Computed values

NbPBr in P-6m2, -1.5% (0001) biaxial strain
functional: rev-vdW-DF2
mean density of states in a window of roughly ±0.2 eV centred on E_F: 0.397 states/eV per atom